We ran r2SCAN on Sr15LaBi12Br4 in No. 229 and found that its phonon-limited resistivity at 300 K along the most conductive direction (r2SCAN) is 85.72 μΩ cm, its ratio of the largest to the smallest principal resistivity calculated with r2SCAN is 1.00, its r2SCAN electron-phonon resistivity at 77 K in the Ziman approximation is 19.77 μΩ cm, its phonon-limited (1/ρ)(dρ/dT) at T = 300 K from r2SCAN is 0.339 % per K, its Drude relaxation time at 300 K (r2SCAN) is 12.0 fs and its plasma energy ħω_p (r2SCAN) is 2.18 eV.
We ran r2SCAN on B2O3 in No. 60 and found that its incompressibility is 164 GPa. Experimentally, B2O3 (amorphous) has a bulk modulus of 12.1 GPa (293 K).